First-principles data

Q: What does DFT (LDA) give for a neutral tungsten antisite on the niobium site (W(Nb)) in TiNbWAl (F-43m) (32-atom supercell, elemental reference states) (remark: doubtful: it includes the strain energy of another functional's geometry)?
A: The defect formation energy is 0.5 eV.

Task: estimate the MACE-MPA-0 (machine-learned potential) result for neutral oxygen at an interstitial site (Oᵢ) in SnPt₃SSe₇ (P3m1) (48-atom supercell, elemental reference states) (remark: doubtful: it includes the strain energy of another functional's geometry).
Answer: defect formation energy -0.3 eV

Task: estimate the DFT-PBEsol result for a neutral aluminum vacancy (V(Al)) (14-fold site) in HfTiCo₂Cu₂Al₂ (P-4m2) (32-atom supercell, elemental reference states).
Answer: defect formation energy 3.3 eV

Q: What does SOGGA give for a neutral bismuth vacancy (V(Bi)) in Ca₂SnBi₄ (I4/mmm) (28-atom supercell, elemental reference states) (remark: doubtful: it includes the strain energy of another functional's geometry)?
A: The defect formation energy is 1.1 eV.

Q: What does DFT-PBEsol give for a neutral oxygen vacancy (V(O)) (5-fold site) in Ca₆TiO₈ (Fm-3m) (30-atom supercell, elemental reference states)?
A: The defect formation energy is 6.5 eV.

Q: What does SevenNet-l3i5 (machine-learned potential) give for a neutral yttrium vacancy (V(Y)) (site 3 of 4) in Y₆ScGaN₈ (P2/m) (32-atom supercell, elemental reference states)?
A: The defect formation energy is 7.4 eV.

Task: estimate the DFT-PBEsol result for neutral copper at an interstitial site (Cuᵢ) in Ga₂Al₄P₃Sb₃ (Pm) (48-atom supercell, elemental reference states) (remark: doubtful).
Answer: defect formation energy 1.2 eV

Q: What does optB88-vdW give for a neutral arsenic vacancy (V(As)) (site 2 of 3) in ordered AlAs₀.₆Sb₀.₄ (R3m) (40-atom supercell, elemental reference states) (remark: doubtful: it includes the strain energy of another functional's geometry)?
A: The defect formation energy is 3.1 eV.

Q: What does r2SCAN+rVV10 give for a neutral oxygen vacancy (V(O)) (1-fold site) in natisite-type Na₂TiGeO₅ (36-atom supercell, elemental reference states)?
A: The defect formation energy is 6.3 eV.

Task: estimate the DFT (LDA) result for a neutral scandium vacancy (V(Sc)) in Mg₃ScNi₄ (P4/mmm) (32-atom supercell, elemental reference states) (remark: doubtful: it includes the strain energy of another functional's geometry).
Answer: defect formation energy 4.1 eV

Q: What does DFT-r2SCAN give for a neutral Mo vacancy in MoNi3 (Pm-3n) (32-atom cell, Ni-rich) (remark: doubtful)?
A: The defect formation energy is 2.8 eV.

Task: estimate the DFT-PBEsol result for a neutral ruthenium antisite on the indium site (Ru(In)) in RuIn₂BiO₈ (Cmmm) (24-atom supercell, elemental reference states) (remark: doubtful).
Answer: defect formation energy 1.2 eV

Task: estimate the DFT-PBEsol result for a neutral zirconium vacancy (V(Zr)) (5-fold site) in Zr₅Sb₃Se (P6₃/mcm) (36-atom supercell, elemental reference states).
Answer: defect formation energy 1.4 eV

Q: What does DFT (LDA) give for a neutral indium antisite on the zinc site (In(Zn)) in ScInZnSe₃ (Cmcm) (36-atom supercell, elemental reference states)?
A: The defect formation energy is 1.5 eV.

Q: What does PET-OMAD-S (machine-learned potential) give for a neutral Al vacancy in Zr2V3Al (R-3m) (24-atom cell, from the pure elements)?
A: The defect formation energy is 3.2 eV.

Task: estimate the DFT-HSE06 result for a neutral Pb interstitial in Zr5Pb3Se (P63/mcm) (36-atom cell, from the pure elements) (remark: doubtful: it includes the strain energy of another functional's geometry).
Answer: defect formation energy 6.0 eV